First-principles data

crystal; functional; remark; energy of substitutional F above the most favourable F configuration there [eV]; energy of substitutional F paired with an Rh-site vacancy, relative to the lowest-energy F state there [eV]; energy difference between interstitial F and the most stable state of F there [eV]
F diffusion in bulk fcc Rh; r2SCAN; this method missed its lab check; 0.00; 0.72; 1.42